PET-MAD-S 1.6 (machine-learned potential) gives Mg₅SSe₄ (I-4, No. 82) a Hill-averaged shear modulus G_H of 18.07 GPa, a polycrystalline Young's modulus (Hill) of 48.29 GPa, an elastic stiffness coefficient c11 of 68.64 GPa, an elastic stiffness coefficient c12 of 36.29 GPa, an elastic stiffness coefficient c13 of 42.41 GPa and an elastic stiffness coefficient c33 of 62.59 GPa.
DFT (PBEsol) predicts that Hf2ZrNbN4 (Pmm2) has a mean density of states in a window of roughly ±0.4 eV centred on E_F of 0.332 states/eV per atom.
HSE06 hybrid DFT gives the (010) surface plane of Ca₅MnP₄ (Cm, No. 8) (6.1 Å film) (remark: not the ground state) a net magnetization of 0.43 Bohr magnetons per atom.
r2SCAN meta-GGA gives the (11-20) surface of CrNbCN (R3m) (6.1 Å film) a mean density of states in a window of roughly ±0.2 eV centred on E_F of 0.299 states/eV per atom, a spin polarization around the Fermi energy of -8.24 % and a highest spin moment of any atom of 2.869 Bohr magnetons.
SevenNet-0 (machine-learned potential) predicts that a neutral vacant nitrogen site (site 2 of 3) in Ca₂LaN₄Ta (Pmn2₁, No. 31) (32-atom cell, from the pure elements) (remark: doubtful: it relaxed to a cell whose proportions differ from the given one's by over 8%) has a formation energy E_f of 3.58 eV.
optB88-vdW predicts that a neutral Nb vacancy in Nb4ZnSi (P4/mcc) (24-atom cell) has a mean density of states in a window of roughly ±0.4 eV centred on E_F of 0.781 states/eV per atom.
DFT (PBEsol) gives CHf₂ (P-3m1, No. 164) a calculated band gap E_g of 0.00 eV.
vdW-DF2 gives HfNbCr4 (F-43m) a mean density of states in a window of roughly ±0.4 eV centred on E_F of 0.910 states/eV per atom.
MS1 predicts that a 2D sheet of Sb₅ScSe₃Te₆ (Cm, No. 8) (1 layer) has a calculated band gap E_g of 0.80 eV.
SOGGA11 gives niobium replacing zirconium in AgCoZr₄ (P4/mcc, No. 124) (1 in 16) a substitution energy E_sub of 0.33 eV.
HSE06 hybrid DFT predicts that Ag substituting for Ca (4-fold site) in Ca3SnF2 (Cmcm) (1 in 12) (remark: doubtful: it includes the strain energy of another functional's geometry) has a substitution energy E_sub of 2.77 eV.
B1WC gives silver replacing copper (site 2 of 2) in Cu₃Se₂TaTe₂ (Cmm2, No. 35) (1 in 12) a calculated maximum gap around the Fermi energy of 2.048 eV and a calculated highest occupied to lowest unoccupied eigenvalue gap of 2.048 eV.
PET-OMAD-S (machine-learned potential) gives MgGa2SiN4 (I-42m) an E_f of -0.93 eV atom⁻¹.
HSE06+D3(BJ) gives antimony replacing tantalum (site 1 of 2) in 4Hb-tantalum disulfide (1 in 12) (remark: doubtful: it includes the strain energy of another functional's geometry) a substitution energy E_sub of 4.34 eV.
mBEEF predicts that a 2D sheet of AgInP₂Se₆ (P-31c, No. 163) (1 layer) has a harmonic average of the effective mass of holes over crystal directions of 0.672 m_0.
GAM gives a 2D sheet of GeNb₄Se₈ (C2/m, No. 12) (1 layer) an E_vac − E_F of 5.29 eV.
SevenNet-0+D3(BJ) (machine-learned potential) predicts that the (110) surface of InBN2 (I-42d) (7.9 Å film) has a surface energy γ of 1.04 J/m².
DFT-LDA predicts that BiSn₄Te₅ (I4/m, No. 87) (remark: doubtful: it includes the strain energy of another functional's geometry) has an E_f of -0.23 eV atom⁻¹.
vdW-DF2 gives AgAl₈Ir₂Ni₂Pt₃ (Amm2, No. 38) (remark: doubtful: it includes the strain energy of another functional's geometry) an IrPt₂NiAl₄–IrAg₂NiAl₄ mixing energy (I4mm endmembers as reference) of 14.16 meV per atom.
PBEsol+DMFT gives the (10-10) surface plane of F₆HfMn (R-3, No. 148) (8.3 Å film) a largest local d moment surviving at long times in the paramagnet of 4.919 Bohr magnetons and an instantaneous d-shell moment (maximum over sites) of 4.927 Bohr magnetons.
SOGGA predicts that Cu₂HfNi (Pmn2₁, No. 31) (remark: doubtful: it includes the strain energy of another functional's geometry) has a HfNi₃–HfCu₃ mixing energy (Pmmn endmembers as reference) of 0.349 meV per atom.
HSE12 predicts that a neutral vacant calcium site in CaCo₄La (F-43m, No. 216) (24-atom cell) (remark: doubtful: the run may have ended in a false, metastable or unconverged electronic or spin state) has a mean density of states in a window of roughly ±0.4 eV centred on E_F of 0.334 states/eV per atom, a spin polarization around the Fermi energy of -3.30 %, a total magnetic moment per cell of 23.33 Bohr magnetons and a highest spin moment of any atom of 2.211 Bohr magnetons.
r2SCAN+D3(BJ) gives CdHgTe₂ (P3₁21, No. 152) a calculated maximum gap around the Fermi energy of 1.160 eV and a calculated highest occupied to lowest unoccupied eigenvalue gap of 1.160 eV.
r2SCAN+SOC gives bismuth replacing tungsten (site 3 of 3) in HfN₂W₃ (P4mm, No. 99) (4.17% Bi) a mean density of states in a window of roughly ±0.4 eV centred on E_F of 0.283 states/eV per atom.
r2SCAN meta-GGA predicts that calcium replacing gallium in B2 CoGa (Pm-3m, No. 221) (6.25% Ca) has a unit cell dimension a of 2.869 angstrom, a ⟨d_NN⟩ (dopant site, 8-fold coordination) of 2.600 angstrom and a relative change in volume per atom of 2.667 %.
DFT (PBEsol) predicts that aluminum replacing zinc in InS₃YZn (Cmcm, No. 63) (1 in 6) has a calculated maximum gap around the Fermi energy of 1.664 eV and a calculated highest occupied to lowest unoccupied eigenvalue gap of 0.000 eV.
PBEsol+DMFT predicts that Mg₆O₈VZn (P4/mmm, No. 123) has a largest local d moment surviving at long times in the paramagnet of 2.919 Bohr magnetons and an instantaneous d-shell moment (maximum over sites) of 2.992 Bohr magnetons.
HSE06 hybrid DFT predicts that a thin film exposing the (10-10) face of Cd₂MgS₃ (about 10 Å thick ({211} on the underlying cubic axes), with Mn for the outermost Cd) has a calculated band gap E_g of 2.05 eV.
sX-LDA gives the (11-20) surface plane of Br₆GeRbSb (P312, No. 149) (10.8 Å film) a calculated band gap E_g of 2.66 eV.
r2SCAN meta-GGA predicts that the (001) surface plane of BNi₂Pt (Cmcm, No. 63) (10.5 Å film) has a nearest-neighbor distance averaged over all atoms of 2.052 angstrom, a height difference between the highest and lowest nuclei in the film of 9.333 angstrom and a minimum interatomic distance of 1.972 angstrom.
HSE06 hybrid DFT gives the (100) surface plane of AuBaNiSn₂ (P4/nmm, No. 129) (7.0 Å film) an E_vac − E_F of 3.51 eV.
DFT-LDA predicts that antimony replacing sulfur (site 6 of 6) in Cd₄Hg₃S₆Se (P1, No. 1) (1 in 12) (remark: doubtful: it includes the strain energy of another functional's geometry) has a substitution energy E_sub of 1.94 eV.